Computed values

When CaCu₃Zn₂ (space group Cmmm) (+3% uniaxial strain along [100]) is calculated with r2SCAN, the longest distance from Ca to its first shell of neighbours is 3.365 Å and the mean transverse strain is -0.777 %.